First-principles data

crystal, space group, method, average interband contribution to Im(ε) in the 800–2500 nm range
tetragonal scandium nickel ruthenium carbide (ScNi₂RuC), "P4/mmm, No. 123", r2SCAN, 20
Ba3CuGa4, Pmmn, r2SCAN, 25
tetragonal calcium rhodium iridium silicide (CaRhIrSi₂), "I4̄m2, No. 119", r2SCAN, 20
Hf2TiIn, I4/mmm, r2SCAN, 37
Ta4C3, C2/m, r2SCAN, 34
monoclinic Ti-In-Sn compound Ti₄InSn, "C2/m, No. 12", r2SCAN, 29
Rh2SiSb, P21/m, r2SCAN, 18
ScPdAgZn, F-43m, r2SCAN, 33
tetragonal Sr-Cu-Sn compound SrCu₄Sn₂, "I4/mcm, No. 140", r2SCAN, 19
orthorhombic Mn-Ni-Ir compound MnNi₄Ir, "Cmmm, No. 65", r2SCAN, 61
rhombohedral palladium gold telluride (Pd₄AuTe₈), "R3̄m, No. 166", r²SCAN+rVV10, 39
rhombohedral strontium calcium copper germanide (SrCa₂Cu₂Ge₂), "R3̄m, No. 166", r2SCAN, 6.6
orthorhombic Zr-Ti-Ni compound ZrTiNi, "Pnma, No. 62", r2SCAN, 38
rhombohedral Y-Mg-Au-Ga compound YMg₂Au₄Ga, "R3̄m, No. 166", r2SCAN, 44
NbRuAu, Cmcm, r2SCAN, 37
orthorhombic barium nickel arsenide (BaNiAs), "Pnma, No. 62", r²SCAN+rVV10, 13